| Compound | Symmetry | System | Theory | Remark | Result |
|---|---|---|---|---|---|
| α-N4Si3 | P31c, trigonal | Fe_i | DD-RSH-CAM | a lower state may be missing; this method missed its lab check on levels | zero phonon line (electron capture at charge +2) 3.80 eV; relaxation energy (electron capture at charge +2) 0.69 eV; mean phonon energy (electron capture at charge +2) 81 meV; classical barrier to nonradiative capture (electron capture at charge +2) 3.50 eV; emission peak if radiative (electron capture at charge +2) 3.11 eV; emission width at 300 K (electron capture at charge +2) 0.58 eV |
| AlAs4In3 | P-43m, cubic | Ta_Al, chemically ordered alloy | r2SCAN+rVV10 with HSE06 band edges | - | zero phonon line (hole capture at charge +1) 0.53 eV; relaxation energy (hole capture at charge +1) 0.12 eV; emission width at 300 K (hole capture at charge +1) 0.18 eV |
| ZrO2 | P42/nmc | Nb on Zr's site | hybrid DFT (HSE06) | this method missed its lab check on levels | zero phonon line (hole capture at charge 0) 4.15 eV; relaxation energy (hole capture at charge 0) 1.16 eV; mean phonon energy (hole capture at charge 0) 72 meV; lower bound on the Huang Rhys factor (hole capture at charge 0) 16.2; classical barrier to nonradiative capture (hole capture at charge 0) 1.91 eV; emission peak if radiative (hole capture at charge 0) 2.98 eV |
| Al7BN8 | Cm, monoclinic | Mg_B, chemically ordered alloy | r2SCAN with HSE06 band edges + a polaron self-interaction correction | this method missed its lab check on levels | zero phonon line (electron capture at charge 0) 4.32 eV; relaxation energy (electron capture at charge 0) 0.64 eV; mean phonon energy (electron capture at charge 0) 80 meV; lower bound on the Huang Rhys factor (electron capture at charge 0) 8.0; classical barrier to nonradiative capture (electron capture at charge 0) 5.24 eV; emission width at 300 K (electron capture at charge 0) 0.56 eV |
| 2H-MoTe2 | P63/mmc | P on Mo's site | r2SCAN+rVV10 with HSE06 band edges | this method missed its lab check on levels | zero phonon line (hole capture at charge -1) 0.67 eV; relaxation energy (hole capture at charge -1) 0.05 eV; emission width at 300 K (hole capture at charge -1) 0.12 eV |
| tetragonal BaO3Ti | P4mm, tetragonal | Co_Ti | r2SCAN with HSE06 band edges | the perfect host is probably unstable at 0 K; this method missed its lab check on levels | zero phonon line (electron capture at charge -1) 1.67 eV; relaxation energy (electron capture at charge -1) 0.92 eV; mean phonon energy (electron capture at charge -1) 63 meV; lower bound on the Huang Rhys factor (electron capture at charge -1) 14.4; classical barrier to nonradiative capture (electron capture at charge -1) 0.16 eV; emission width at 300 K (electron capture at charge -1) 0.62 eV |
| MgO | - | Rh_Mg | DD-RSH-CAM | - | zero phonon line (hole capture at charge 0) 4.80 eV; relaxation energy (hole capture at charge 0) 1.71 eV; mean phonon energy (hole capture at charge 0) 71 meV; lower bound on the Huang Rhys factor (hole capture at charge 0) 24.2; classical barrier to nonradiative capture (hole capture at charge 0) 1.40 eV; emission peak if radiative (hole capture at charge 0) 3.09 eV |
| GaAl7N8 | Cm | Ti on Al's site, an ordered alloy, on the 4b site with 4 N neighbours at a mean 1.89 Å | r2SCAN with HSE06 band edges | this method missed its lab check on levels | zero phonon line (hole capture at charge 0) 3.84 eV; relaxation energy (hole capture at charge 0) 0.78 eV; mean phonon energy (hole capture at charge 0) 84 meV; lower bound on the Huang Rhys factor (hole capture at charge 0) 9.2; classical barrier to nonradiative capture (hole capture at charge 0) 2.99 eV; emission width at 300 K (hole capture at charge 0) 0.63 eV |
| rutile MgF2 | P42/mnm | interstitial O | r2SCAN with HSE06 band edges | a lower state may be missing | zero phonon line (electron capture at charge 0) 4.80 eV; relaxation energy (electron capture at charge 0) 4.53 eV; mean phonon energy (electron capture at charge 0) 101 meV; lower bound on the Huang Rhys factor (electron capture at charge 0) 44.7; classical barrier to nonradiative capture (electron capture at charge 0) 0.00 eV |
| cassiterite (O2Sn) | - | In_Sn | DD-RSH-CAM | a lower state may be missing; this method missed its lab check on levels | zero phonon line (electron capture at charge 0) 2.36 eV; relaxation energy (electron capture at charge 0) 1.36 eV; mean phonon energy (electron capture at charge 0) 48 meV; lower bound on the Huang Rhys factor (electron capture at charge 0) 28.6; classical barrier to nonradiative capture (electron capture at charge 0) 0.18 eV; emission peak if radiative (electron capture at charge 0) 1.00 eV |
| HfO4Zr | Cmmm, orthorhombic | Ti_Hf | r2SCAN with HSE06 band edges | this method missed its lab check on levels | zero phonon line (hole capture at charge -1) 3.82 eV; relaxation energy (hole capture at charge -1) 0.95 eV; mean phonon energy (hole capture at charge -1) 75 meV; lower bound on the Huang Rhys factor (hole capture at charge -1) 12.6; classical barrier to nonradiative capture (hole capture at charge -1) 2.18 eV; emission width at 300 K (hole capture at charge -1) 0.66 eV |
| InP | - | Na_In | hybrid DFT (HSE06) | - | zero phonon line (electron capture at charge -1) 0.88 eV; relaxation energy (electron capture at charge -1) 0.25 eV; mean phonon energy (electron capture at charge -1) 20 meV; lower bound on the Huang Rhys factor (electron capture at charge -1) 12.7; classical barrier to nonradiative capture (electron capture at charge -1) 0.39 eV; emission peak if radiative (electron capture at charge -1) 0.63 eV |